First-principles data

At the DFT-r2SCAN level, La3YO6 (space group Ia-3, #206) shows a volume of 17.5 Å³/atom.